First-principles data

formula; symmetry; case; functional; calculated largest energy gap near the Fermi level [eV]; calculated occupied-unoccupied gap [eV]
Sn3SiO8; Cmmm, #65; F-for-O substitution (next to 1 Si and 2 Sn), 1 out of 16; revPBE+D3(BJ); 0.611; 0.000